reaction Mo((CH3)3CN)2(C2H5)Cl* → Mo((CH3)3CN)2Cl* + C2H5* on Mo(110); rev-vdW-DF2 (remark: this method missed its lab check; a bond is so stretched that an adsorbate may be little more than its pieces; an earlier saddle may be higher); activation barrier relative to the adsorbed reactant 0.17 eV